DFT results

Within DFT-PBEsol, a neutral Pt vacancy (site 3 of 3) in Pt5AgZn6 in Cmmm (36-atom cell) is found to have a density of states within about 0.4 eV of the Fermi level of 0.229 states/eV per atom.

Within AM05, the point defect Ni_{Zn} in Ga3Zn3V in R-3m (1 in 12) is found to have a density of states within about 0.4 eV of the Fermi level of 0.283 states/eV per atom.

Co substituting for Ni (site 1 of 2) in BaNi4O8 in R-3m (6.25% Co) was studied in DFT-r2SCAN, where its density of states within about 0.4 eV of the Fermi level equals 0.463 states/eV per atom, its spin polarisation near the Fermi level equals 87.43 %, its net spin moment of the cell equals 7 μB and its largest spin moment on one atom equals 1.063 μB.

Within DFT-PBEsol, a neutral Ge vacancy in Mn4GaGe3 in R3 (32-atom cell) is found to have a mean outward shift of the defect site's first shell of neighbours of -0.036 Å and a largest shift of a host atom of 0.105 Å.

Within DFT (LDA), the point defect Au_{Si} in stannite ZnCu2SiTe4 (1 in 4) is found to have a theoretical gap between filled and empty levels of 0.000 eV.

Within DFT-PBEsol, the neutral point defect V_{F} in NbCa5N4F2 in Amm2 (36-atom cell) is found to have a density of states within about 0.4 eV of the Fermi level of 0.144 states/eV per atom.

Within r2SCAN+rVV10, the point defect Co_{Ni} in Ni2NbSi2 in I4/mmm (1 in 10) is found to have a substitution energy of 0.27 eV.

Within r2SCAN+D3(BJ), the (001) face of MgSrGe in Pnma (12.7 Å film) is found to have an electron affinity of 2.12 eV.

The neutral point defect H_{i} in Cu2ScO4 in I41/a (28-atom cell) was studied in DFT-HSE06, where its density of states within about 0.4 eV of the Fermi level equals 0.035 states/eV per atom, its spin polarisation near the Fermi level equals 91.06 %, its net spin moment of the cell equals 5 μB and its largest spin moment on one atom equals 0.697 μB.

Within DFT (LDA), a sheet of ZrSe2 in P63mc (3 layers) is found to have an electron effective mass of 0.36 electron masses.

Within DFT-r2SCAN, Sb substituting for Te (next to 2 Hf and 1 Pt) in a sheet of Hf2PtSe4Te2 (1 in 10) is found to have a lattice constant a of 3.788 Å, a lattice constant b of 19.43 Å, a height between the outermost atoms of 3.526 Å, a mean distance from the doped site to its 3 nearest neighbours of 2.901 Å and a change in area per atom of -0.850 %.

YAuAgIn in F-43m was studied in DFT-r2SCAN, where its formation energy equals -0.61 eV per atom.